Calculated properties

crystal, space group, case, theory, result
hcp Co, P63/mmc, "Pd substituting for Co, 1 in 36", r²SCAN, density of electronic states g(E) within roughly 0.4 eV on either side of the Fermi level 0.803 states/eV per atom; near-EF spin polarization -66.79 %; net spin magnetic moment per cell 59.94 Bohr magnetons; maximum local spin moment 1.872 Bohr magnetons
Ca₂VTaO₆, #123, -, GGA-PBE, density of electronic states g(E) within roughly 0.4 eV on either side of the Fermi level 0.242 states/eV per atom; near-EF spin polarization 62.81 %; maximum local spin moment 1.611 Bohr magnetons
CuZnO₂, #156, -, GGA-PBEsol, density of electronic states g(E) within roughly 0.4 eV on either side of the Fermi level 0.634 states/eV per atom
ruthenium diboride (RuB₂), #59, -, LDA, density of electronic states g(E) within roughly 0.4 eV on either side of the Fermi level 0.241 states/eV per atom
IrCuAl2, Pmmm, "Si substituting for Al, under -3% of biaxial strain in the (100) plane, 6.25% Si", GGA-PBE, density of electronic states g(E) within roughly 0.4 eV on either side of the Fermi level 0.337 states/eV per atom
Ta2NbN3, P-6, "Bi substituting for Ta (3-fold site), 25% Bi", GGA-PBE, density of electronic states g(E) within roughly 0.4 eV on either side of the Fermi level 0.251 states/eV per atom
Ni₄P₂SbAsS₄, #1, -, GGA-PBEsol, density of electronic states g(E) within roughly 0.4 eV on either side of the Fermi level 0.503 states/eV per atom
cadmium tin diarsenide (CdSnAs₂), #166, "Cd-site Al, 1 in every 7 substituted", RPBE, density of electronic states g(E) within roughly 0.4 eV on either side of the Fermi level 0.483 states/eV per atom